Within r2SCAN meta-GGA, Zr2Mn3Ir (R-3m) is found to have a colour CIELAB (L*) of 79, a colour CIELAB (a*) of 0.00, a colour CIELAB (b*) of 2 and a colour CIELAB (C*) of 3. Within r2SCAN meta-GGA, MgV4Ir5 (P4/mmm) is found to have a colour CIELAB (L*) of 82, a colour CIELAB (a*) of 0.00, a colour CIELAB (b*) of 0.00 and a colour CIELAB (C*) of 1. Within r2SCAN meta-GGA, SrNiPdSn2 (I-4m2) is found to have a colour CIELAB (L*) of 73, a colour CIELAB (a*) of -1, a colour CIELAB (b*) of 0.00 and a colour CIELAB (C*) of 1. Within r2SCAN meta-GGA, Ba3Pd4Sn4 (Immm) is found to have a colour CIELAB (L*) of 81, a colour CIELAB (a*) of -3, a colour CIELAB (b*) of 16 and a colour CIELAB (C*) of 16. Within r2SCAN meta-GGA, Ni5CuGa4 (P4/mmm) is found to have a colour CIELAB (L*) of 75, a colour CIELAB (a*) of 2, a colour CIELAB (b*) of 7 and a colour CIELAB (C*) of 7. YPd5Ga7 (Imm2) was studied in r2SCAN meta-GGA, where its colour CIELAB (L*) equals 78, its colour CIELAB (a*) equals 3, its colour CIELAB (b*) equals 4 and its colour CIELAB (C*) equals 5. ThRh2 (P63/mmc) was studied in r2SCAN meta-GGA, where its colour CIELAB (L*) equals 79, its colour CIELAB (a*) equals 3, its colour CIELAB (b*) equals -1 and its colour CIELAB (C*) equals 3. Within r2SCAN meta-GGA, Y3Pt7Ge2 (Cmmm) is found to have a colour CIELAB (L*) of 76, a colour CIELAB (a*) of 5, a colour CIELAB (b*) of 1 and a colour CIELAB (C*) of 5.